Within RPBE//r2SCAN+rVV10, the reaction AlCl3(g) + NH2* → NH(AlCl2)* + HCl(g) (exchange with a surface group; the two bonds swap partners) at a surface Al atom on otherwise clean AlN(101̄0) surface (a neighbouring N bears H, 1.23 nm² cell) (remark: not checked against measurements) is found to have an adsorption energy E_ads of the reactant (negative = exothermic) of -2.14 eV and an E_rxn (non-interacting reactants to non-interacting products) of -0.91 eV.

The removal of one surface atom as GeCl(g) on H-capped Ge(100)-(2×1) dimer surface, one H per dimer atom, after Cl substitution of 1.6 H per square nanometre (1.28 nm² cell) was studied in RPBE//r2SCAN+rVV10 (remark: not checked against measurements; an upper bound), where its removal energy at the easiest site found, with any ligands taken from the surface equals 3.80 eV.

One impact of a neutral 15 eV Ar atom on free h-BN monolayer in vacuum (incident along the normal, aimed at a point 0.1 Å from the highest B atom, on a line that passes 0.10 Å from B at the top and 1.38 Å from N at the top, slab at 0 K, depths below the host's highest atom, negative above it) was studied in r2SCAN molecular dynamics (remark: one trajectory, not a mean), where its total kinetic energy of the slab atoms after 1.3 fs equals 0.00 eV, its total kinetic energy of the slab atoms after 8.9 fs equals 0.00 eV, its total kinetic energy of the slab atoms after 16.6 fs equals 0.03 eV, its total kinetic energy of the slab atoms after 26.2 fs equals 1.09 eV, its total kinetic energy of the slab atoms after 29.8 fs equals 2.78 eV and its total kinetic energy of the slab atoms after 61.9 fs equals 6.00 eV.

Within r2SCAN on HSE06 geometries, a missing oxygen atom adjacent to an yttrium substitutional on zirconium in monoclinic ZrO₂ (charge 0, spin 1/2, on the O site with 3 Zr at a mean 2.09 Å, about C1 symmetry, nucleus: Zr with 6 O at 2.04 to 2.26 Å, with the most spin) is found to have a Voronoi spin population of the atom of 0.306 electrons.

Within ωB97X-D3(BJ), the gas-phase reaction InCl₂F + HF → InClF₂ + HCl is found to have a distance between the In and Cl atoms of the reacting bond in the first reactant of 2.28 Å, an In-Cl Mayer BO (reacting bond, reactant 1) of 1.07, a q_Hirshfeld(In) in the first reactant of 0.77 e, a second reactant's reacting H–F bond length of 0.93 Å and a Mayer bond order in reactant 2 of the H–F bond involved in the reaction of 0.97.

The recoil ejection of Pd from the surface of pristine palladium (111) surface (kick along the outward normal to the Pd atom, which has 9 Pd-Pd bonds to the surface and is outermost, 0.79 nm² cell at 0 K) was studied in r2SCAN molecular dynamics (remark: not checked against measurements; r2SCAN probably overstates the slab's magnetism), where its est. post-escape outward K.E. of Pd (recoil energy 5.729 eV) equals 0.24 eV and its est. post-escape outward K.E. of Pd (recoil energy 7.605 eV) equals 2.17 eV.

Within PBEsol, a missing oxygen atom adjacent to a carbon substitutional on oxygen in zircon-type HfSiO₄ (in the lowest form on its migration path) (remark: a rival form or path lies close; not checked against measurements) is found to have an Ω_rel for q = -2 with E_F at the valence-band maximum of 4.7 Å³ and a relaxation volume of the defect with charge -2, electron chemical potential at the CBM of -2.6 Å³.

Within binary-encounter-Bethe (BEB) theory on G0W0 levels//ωB97X-D3(BJ), gaseous GaMe2(StBu) (name: (tert-butanethiolato)dimethylgallium) (remark: this method missed its lab check) is found to have a peak total electron-impact ionisation cross-section of 25.7 Å².

Within PBEsol (partly with r2SCAN force constants) + T-matrix and Boltzmann transport, a potassium substitutional on silicon in 4H-SiC (4H polytype, quasi-cubic (k) Si site, charge +1, 2 unpaired electrons, no free-carrier scattering, 1e20 defects/cm³, averaged over directions) (remark: the same calculation in r2SCAN missed its lab check on dopants that give free carriers; the defect's scattering is probably a little low; leaves out scattering by the defect's spin or reorientation; from a small supercell, whose images affect the defect strongly) is found to have a lattice contribution to thermal conductivity at room temperature including boundary scattering with L_b = 20 nm of 22.1 W/(m K), a lattice contribution to thermal conductivity at room temperature including boundary scattering with L_b = 100 nm of 42.3 W/(m K) and a lattice contribution to thermal conductivity at room temperature including boundary scattering with L_b = 1000 nm of 64.1 W/(m K).

Within r2SCAN with HSE06 band edges, a boron substitutional on arsenic in luzonite-type Ga₃AlAs₄ (an ordered alloy, in the growth that favours it most, with chemical potentials relative to the elements of -0.09 eV for B and -0.9 eV for As) (remark: not checked against measurements) is found to have a defect formation energy of the -1 charge state for E_F at the valence band edge of 2.99 eV, a defect formation energy of the -2 charge state for E_F at the valence band edge of 3.34 eV and a defect formation energy with E_F halfway between the VBM and CBM of 1.67 eV.

Within r2SCAN+rVV10, a short-circuited Pt(111)/wurtzite AlN(0001)/Pt(111) capacitor (8 cation planes thick, fcc Pt strained to fit the film, abrupt single-domain model, with 1/3 N added for each outermost cation at its top interface, polarized toward the top interface, at the interface that the polarization points toward) (remark: not checked against measurements; an electrode reconstructed) is found to have a number of contacts per unit area between film N and electrode Pt atoms of 12.0 per nm², a length of the shortest contact between nitrogen in the film and platinum in the electrode of 1.96 Å, an avg. contact length, film N to electrode Pt of 1.97 Å, a number of contacts per unit area between film Al and electrode Pt atoms of 8.0 per nm², a length of the shortest contact between aluminum in the film and platinum in the electrode of 2.52 Å and an avg. contact length, film Al to electrode Pt of 2.52 Å.

Within BEEF-vdW on rev-vdW-DF2 geometries, an ordered monolayer of the carboxylic acid C13H26O2 (R-COOH → RCOO* + H*, R = dodecyl, H* on a surface anion) on rutile TiO₂, clean (110) surface (2.61 molecules per nm², 1 per cell) (remark: not checked against measurements; sensitive to the slab's thickness) is found to have an energy change per molecule on reaction of the gas with the uncoated surface (negative if energy is released) of -2.00 eV.

Within RPBE, Cr impurity at the Σ5 (210)[001] symmetric tilt grain boundary in face-centered cubic Rh (one solute atom per 0.81 nm²) (remark: only its sign in r2SCAN was checked against measurements) is found to have a solute-induced change in the work of separation per solute atom in the Rice-Wang model, solute staying where cleavage leaves it (negative = embrittling) of 0.41 eV.

An interstitial ruthenium atom in Ge₄SeS₃ in P1̄ (an ordered alloy) was studied in HSE06 (remark: a lower state may be missing; less sure for a partly filled d or f shell; a charge may not be stable; this method missed its lab check), where its E(−/2−) - E_VBM equals 1.03 eV and its E_CBM - E(−/2−) equals 0.61 eV.

Within r2SCAN, Ru in Fm-3m (under a constant hydrostatic tension of 2 GPa, in tension along [100], other stresses relaxed, stress and strain counted from the hydrostatic state) (remark: past the first instability in r2SCAN) is found to have a lateral strain ε_lat normal to the plane containing the load axis and [010] at 22.5% longitudinal tensile strain of -4.9 %, a lateral strain ε_lat normal to the plane containing the load axis and [010] at 25% longitudinal tensile strain of -5.3 %, a lateral strain ε_lat normal to the plane containing the load axis and [010] at 27.5% longitudinal tensile strain of -5.8 % and a lateral strain ε_lat normal to the plane containing the load axis and [010] at 30% longitudinal tensile strain of -6.2 %.

A Ga atom (bonded to 4 O at 1.82 to 1.90 Å) in amorphous oxide with a metal composition of In:Ga:Zn = 1:3:2 (defect-free, quenched sample 8) was studied in HSE06 on r2SCAN geometries (remark: such values missed their lab check; a learned potential made the glass), where its ⁷¹Ga quadrupole coupling C_Q (eQV_zz/h) equals -18.5 MHz.

the reaction SiBr3N(CH3)2* → N(CH3)2* + SiBr3* on Si-terminated HfSi(210) (axes b < c < a) was studied in harmonic transition-state theory on RPBE//rev-vdW-DF2 (remark: the path may rise further; a lower path, on which other bonds change too, may exist; only an estimate, as no saddle converged), where its log10 of the site-normalized backward rate constant in s⁻¹ at unit coverages, 300 °C equals -8.6 and its log₁₀ of the surface reaction probability per collision from the gas phase at 300 °C equals -15.7.

O on N's site with added H near the interface of Si3N4 on the polar faces of Al0.25Ga0.75N (4.1 Å into the Al0.25Ga0.75N from interface 1, the metal face, (0001), of Al0.25Ga0.75N against Si3N4) was studied in r2SCAN (remark: one site in one model; shallow levels aren't counted; the passivant doesn't stay bonded at the defect; its depth differs with its charge), where its preferred charge state in the p-type limit (Fermi level at the Al₀.₂₅Ga₀.₇₅N VBM) equals 2 e and its q (E_F at Al₀.₂₅Ga₀.₇₅N CBM) equals 0.00 e.

An interstitial hydrogen atom adjacent to a strontium substitutional on hafnium in polar orthorhombic HfO₂ in Pca2₁ (charge 0, spin 1/2, about C1 symmetry, nucleus: H with 1 O at 0.97 Å, 1 Sr at 2.41 Å and 1 Hf at 2.48 Å, part of the defect, 3.54 Å from the atom with the most spin) was studied in r2SCAN on HSE06 geometries (remark: this charge is never the stable one; the electron may be partly the host's own), where its isotropic component of the ¹H hyperfine tensor equals -0.01 MHz, its T(¹H) (A∥ = A_iso + 2T) equals 1.20 MHz and its Voronoi spin population of the atom equals 0.000 electrons.

Within r2SCAN, a pair of substitutional manganese (replacing cobalt) and interstitial carbon atoms in Co in Fm3̄m (108-site supercell, 3.96 Å apart, sharing 1 host neighbour, C beside 6 Co, antiparallel moments) is found to have a μ(Mn) of 3.43 Bohr magnetons and a μ(C) of 0.16 Bohr magnetons.

The etch step *GaF + *NH + HCl(g) → *GaF-Cl + *NH-H (HCl splitting its H-Cl bond over GaF and NH) on GaN(10-10), with one F on each top Ga and one H on each top N (0.99 nm² cell) was studied in transition-state theory on RPBE//r2SCAN+rVV10 (remark: not checked against measurements), where its log₁₀ of the barrier-crossing rate (s⁻¹ per free site) from the gas phase at 25 °C and 1 Torr equals -33.8, its log₁₀ of the barrier-crossing rate (s⁻¹ per free site) from the gas phase at 250 °C and 1 Torr equals -18.3 and its log₁₀ of the barrier-crossing rate (s⁻¹ per free site) from the gas phase at 600 °C and 1 Torr equals -10.0.

Within r2SCAN, a bismuth substitutional on titanium in Ti₅Si₃ in P6₃/mcm (the lowest of the inequivalent sites) is found to have a μ(Bi) of 0 Bohr magnetons, a defect relaxation volume of 9.7 Å³, a closest Bi-Si contact of 2.74 Å and a closest Bi-Ti contact of 3.06 Å.

An interstitial molybdenum atom in corundum (Al₂O₃) (net spin 1 μB at charge +5 and 2 μB at charge +4) was studied in r2SCAN (remark: the same atoms are lower as another defect; an unsure charge correction; one charge would lose its carrier to a band; such values missed their lab check), where its free-to-bound emission linewidth at 0 K (electron capture in charge state +5) equals 0.72 eV.

A C atom (in C2H6In; bonded to 3 H and In; one of 2 alike) of the adsorbed product of the step InMe3 → InMe2* + Me* on half-monolayer (2×1) phase of O in triply coordinated sites on W(110) (coverage 0.88 per nm²) was studied in RPBE ΔSCF on r2SCAN+rVV10 geometries (remark: not checked against measurements; the product may have lower forms), where its work-function-corrected C 1s BE shift (adsorbate-free surface Φ added) relative to C coordinated to 3 H and one In in trimethylindium (TMI) vapor equals -1.21 eV.